compound & symmetry & theory & remark & enthalpy of formation [eV per atom] \\
\hline
tetragonal WTiO$_{5}$ & I4mm & PBE & doubtful: it includes the strain energy of another functional's geometry & -2.4 \\